Calculated properties

When LiPtGa (P63/mmc) is calculated with DFT-HSE06, the lowest Γ-point phonon frequency excluding acoustic modes (imaginary reported as negative) is -65.34 cm-1.
When monoclinic BiZn3ClI2 (Pm, No. 6) is calculated with DFT-r2SCAN, the enthalpy of formation is -0.57 eV/atom.
We ran r²SCAN+D3(BJ) on monoclinic TaRbSBr4 (C2, No. 5) (remark: doubtful) and found that its direction-averaged hole mass mh (harmonic mean) is 1.896 m0.
When tetragonal AuRaSF (P4/nmm, No. 129) is calculated with PET-MAD-S 1.6 (machine-learned potential), the lowest Γ-point phonon frequency excluding acoustic modes (imaginary reported as negative) is -90.64 cm-1.
When tetragonal Al2GaInP4 (P-4m2, No. 115) is calculated with PET-OMAD-S (machine-learned potential), the mean atomic volume is 21.5 Å³ per atom.
We ran mBEEF on monoclinic Cd5MgS4Te2 (Cm, No. 8) and found that its mean atomic volume is 28.3 Å³ per atom.
We ran DFT-HSE06 on GaAl3N2P2 (P3m1) (+4.5% biaxial strain in the (0001) plane, other dimensions held) and found that its calculated energy band gap is 0.32 eV.
When BaPdCdGa (R3m) (+2% uniaxial strain along [0001], other dimensions held) is calculated with r²SCAN+SOC, the density of states within about 0.2 eV of the Fermi energy is 0.575 states/eV per atom, the average vF is 5.139 10⁵ m/s, the strain-induced change in total energy is 1.741 meV atom⁻¹ and the uniaxial stress (+ tensile, − compressive) is 1.077 GPa.
We ran DFT-r2SCAN on orthorhombic Mo4Nb3Ta (Pmmm, No. 47) (+1.6% uniaxial strain along [010]) and found that its calculated energy band gap is 0.00 eV.
We ran MS-PBEl on monoclinic BaSiS3 (C2/m, No. 12) and found that its mean atomic volume is 26.8 Å³ per atom.
We ran DFT-HSE06 on NaYSSe (R3m) and found that its calculated energy band gap is 2.89 eV.
We ran DFT-PBEsol on L12 Pt3Hf and found that its lowest Γ-point phonon frequency excluding acoustic modes (imaginary reported as negative) is 118.0 cm-1.
We ran DFT-PBEsol on monoclinic Ge2SeS2 (Cc, No. 9) and found that its direction-averaged hole mass mh (harmonic mean) is 0.702 m0, its G_Hill is 5.44 GPa, its E_Hill is 13.23 GPa, its ω_max(Γ) of the simulation cell is 401.3 cm-1, its Poisson's ratio (Voigt–Reuss–Hill average) is 0.217 and its longitudinal wave velocity of the polycrystalline aggregate is 2.150 km/s.
When BaSiP2O8 (C2/m) is calculated with MACE-MPA-0 (machine-learned potential), the lowest Γ-point phonon frequency excluding acoustic modes (imaginary reported as negative) is 69.74 cm-1.
We ran HSE03+SOC on ScPdCuZn (F-43m) and found that its calculated energy band gap is 0.00 eV.
When monoclinic AuGeSiP3 (Cm, No. 8) is calculated with DFT (LDA), the density of states within about 0.2 eV of the Fermi energy is 0.121 states/eV per atom.
When trigonal Ga2SrBa2 (P-3m1, No. 164) is calculated with DFT-PBEsol, the enthalpy of formation is -0.27 eV/atom.
When orthorhombic AgScBaS2Se (Cmcm, No. 63) (at 1 GPa) is calculated with DFT-PBEsol, the mean atomic volume is 22.6 Å³ per atom.
When hexagonal VTiC2 (P-6m2, No. 187) is calculated with PET-OMAD-S (machine-learned potential) (remark: without LO-TO splitting), the highest optical phonon frequency at Γ is 708 cm-1.
When rhombohedral In4Se3S (R3m, No. 160) (+0.5% uniaxial strain along [11-20]) is calculated with r²SCAN+D3(BJ), the lowest Γ-point phonon frequency excluding acoustic modes (imaginary reported as negative) is 18.21 cm-1.
When In2AlGaPAs3 (Cm) is calculated with DFT-PBEsol (remark: without LO-TO splitting), the highest optical phonon frequency at Γ is 383 cm-1.
We ran rVV10 on mitrofanovite Pt3Te4 and found that its density of states within about 0.2 eV of the Fermi energy is 0.429 states/eV per atom.
We ran DFT (LDA) on orthorhombic SiSSe (I2_12_12_1, No. 24) and found that its calculated energy band gap is 2.41 eV.
When trigonal In3NAs2 (P3m1, No. 156) (+2% biaxial strain in the (10-10) plane) is calculated with DFT-PBEsol, the mean atomic volume is 24.1 Å³ per atom.